First-principles data

| compound | theory | remark | result |
|---|---|---|---|
| P-3m1 BaMg2Sb2(0001) on Fddd Sc2S3(001) | r²SCAN+rVV10 | - | work of interfacial separation 0.70 J/m^2; minimum distance across the interface d_min 2.47 Å; interface dipole Δ -0.30 eV |
| fcc Co(111)/CaF2(111) stack | r²SCAN+rVV10 | this method failed a lab check: work of separation | work of interfacial separation 0.48 J/m^2 |
| CaZrO3(010)/FeP2(101) stack | r²SCAN+rVV10 | - | work of interfacial separation 1.71 J/m^2; minimum distance across the interface d_min 1.70 Å; interface dipole Δ -1.33 eV |
| Fe(110)/ZrSiS(001) stack | r²SCAN+rVV10 | - | work of interfacial separation 2.10 J/m^2; minimum distance across the interface d_min 2.21 Å; Φ(film) − Φ(substrate) 0.31 eV |